Simulation summary

When an isolated pair of neutral Mg and Sr atoms (lowest electronic state found, classical scattering by the repulsive part of the potential, by centre-of-mass energy) is calculated with scalar-relativistic r2SCAN (remark: not checked against measurements), the momentum-transfer cross section (at 100 eV) is 3.80 Å², the momentum-transfer cross section (at 300 eV) is 2.03 Å², the momentum-transfer cross section (at 1000 eV) is 0.983 Å² and the momentum-transfer cross section (at 3000 eV) is 0.449 Å².
We ran transition-state theory on r2SCAN+rVV10 on the reaction Si-O + NH3 → Si-NH2 + H-O of one molecule with one Si-O bond in amorphous-phase Si2N2O (for one representative 1.61 Å Si–O bond, attacked Si coordinated by 1 O and 3 N, leaving O by 2 Si, Si–O–Si angle 163°) (remark: not checked against measurements; a learned potential made the glass; other bonds change too; the highest of 2 saddles; a higher saddle may lie on the way; no tunnelling or back reaction) and found that its log10 of the rate per bond in s⁻¹ (in equilibrium with the gas at 1 bar, 400 °C) is -17.6 and its log10 of the rate per bond in s⁻¹ (in equilibrium with the gas at 1 bar, 900 °C) is -7.9.
We ran transition-state theory on HSE06-D3(BJ)//r2SCAN+rVV10 on the reaction [C6H5S]* + Mo(CO)6 → [C6H5S]Mo(CO)5* + CO at a full inhibitor layer of benzenethiol (bound by PhSH + NH2* → C6H5S* + NH3; 3.4 per nm²), less one molecule per cell, on amorphous Si3N4 surface with 4.3 NH2 nm⁻² and 4.3 NH nm⁻² (1.16 nm² surface unit cell, gas-phase pressure of 10 Pa) (remark: not checked against measurements; from a constrained structure, not a true saddle; its edge-sharing tetrahedra may be unusually reactive; one patch of a glass that a learned potential made; the slab has a lower form; with estimated vibrations) and found that its log10 of the rate constant of the reaction from the adsorbed state in s⁻¹ (250 °C) is -10.6.
When the F_i–N_Si pair in Si-I (defect charge of 0) is calculated with DFT (r2SCAN) (remark: such values missed their lab check; one k-point can split like atoms by about 0.3 eV; the frozen core may make Si's shifts 10 to 20% too large), the initial-state Si 2p binding-energy shift from the perfect crystal (one atom 2.0 Å from the defect's centre) is 0.85 eV, the initial-state Si 2p binding-energy shift from the perfect crystal (mean over 2 atoms 2.2 Å from the defect's centre) is 0.78 eV, the initial-state Si 2p binding-energy shift from the perfect crystal (one atom 2.8 Å from the defect's centre) is 0.56 eV, the initial-state Si 2p binding-energy shift from the perfect crystal (mean over 2 atoms 3.5 Å from the defect's centre) is 0.15 eV, the initial-state Si 2p binding-energy shift from the perfect crystal (one atom 3.6 Å from the defect's centre) is 0.16 eV and the initial-state Si 2p binding-energy shift from the perfect crystal (one atom 3.9 Å from the defect's centre, the lower in value of 2 sorts there) is -0.19 eV.
When the reaction C3H9OSi* + H2O → C3H10OSi + OH* at a full inhibitor layer of hexamethyldisilazane (bound by SiMe3(NHSiMe3) + H* → SiC3H9* + SiC3H11N; 2.5 per nm²) on a-HfO2 with a surface OH coverage of 6.7 per nm² (slab cell with a surface area of 1.19 nm²) is calculated with r2SCAN+rVV10 (remark: one patch of a glass that a learned potential made), the H-O distance at the transition state (a bond that the reaction forms) is 1.13 Å, the O-Hf distance at the transition state (a bond that the reaction forms) is 2.08 Å, the O-H distance at the transition state (a bond that the reaction breaks) is 1.27 Å, the O-Hf distance at the transition state (a bond that the reaction breaks) is 2.43 Å, the lower bound on the transition state's imaginary frequency is 270 cm-1 and the zero-point correction to the transition-state energy (relative to the separated reactants) is 0.01 eV.
We ran PBE0-D3(BJ)/SMD//B3LYP-D4 with 12 explicit outer waters on the reaction [TaO(OH)3(H2O)2] + C10H16N2O8 ⇌ [Ta(C10H12N2O8)(OH)(H2O)] + 4 H2O in aqueous solution (ligand, in any protonation state: ethylenediaminetetraacetate) (remark: not checked against measurements, and ωB97M-V/SMD's mean absolute error on binding constants is 1.8 log units) and found that its log10 of the equilibrium constant at 25 °C is 14.6.
When the reaction Al(CH3)ClI* → Al(CH3)Cl* + I* on Al-terminated Al3Ta(110) is calculated with RPBE//rev-vdW-DF2 (remark: this method puts whole depositions too far uphill), the reaction energy (each species adsorbed separately) is 0.18 eV.
We ran r2SCAN with half a core hole on an O atom (neighbours Ga at 1.95 Å (which has 5 O), Zn at 2.06 Å (4 O), In at 2.12 Å (5 O), In at 2.29 Å (5 O); 1.58 Å from the defect) at an O vacancy (charge +2; the missing O was bonded to 1 In, 1 Ga and 2 Zn; nearest metals Ga at 2.0 Å, Zn at 2.1 Å, Zn at 2.2 Å, In at 2.4 Å and Ga at 3.5 Å) in InGaZnO4 with an amorphous structure (remark: such values missed their lab check; a learned potential made the glass) and found that its shift of the onset of the O K-edge absorption (relative to the same atom without the defect) is 0.68 eV and its shift of the centroid of the O K-edge absorption (relative to the same atom without the defect) is 0.25 eV.
We ran scalar-relativistic CCSD(T) on an isolated system of two neutral scandium atoms (lowest-energy state found, with respect to the isolated atoms) (remark: not checked against measurements) and found that its interaction energy (2 Å apart) is 0.858 eV and its interaction energy (2.2 Å apart) is 0.459 eV.
We ran transition-state theory with Eckart tunneling on ωB97M-V//ωB97X-D3(BJ) on gas-phase ligand exchange between Hf(CH3O)4 and AlH3 to form HfH(CH3O)3 and AlH2(CH3O) (remark: not checked against measurements; in ωB97M-V at 300 °C it's limited by the products' separation, so only an upper bound; overstated, as the saddle lies below the reactants; the pair may be trapped as a complex) and found that its log10 of the rate constant in cm³ molecule⁻¹ s⁻¹ (100 °C, high-pressure limit) is -10.7, its log10 of the rate constant in cm³ molecule⁻¹ s⁻¹ (200 °C, high-pressure limit) is -10.0, its log10 of the rate constant in cm³ molecule⁻¹ s⁻¹ (300 °C, high-pressure limit) is -9.6 and its log10 of the rate constant in cm³ molecule⁻¹ s⁻¹ (400 °C, high-pressure limit) is -9.4.
When the reaction Al(CH3CH(CH2)CH3)(CH2CHCH2)* → Al(CH2CHCH2)* + CH3CH(CH2)CH3* on Al/Ni-terminated NiAl(110) is calculated with rev-vdW-DF2 (remark: this method missed its lab check), the activation barrier from the adsorbed reactant is 0.66 eV.
We ran PBEsol on r2SCAN geometries on interstitial tungsten diffusion in hexagonal zirconium boride ZrB2 (P6/mmm) (remark: not checked against measurements; may not be converged with the cell's size; a lower path may be missing) and found that its solution energy at the highest saddle (against bulk W) is 14.94 eV.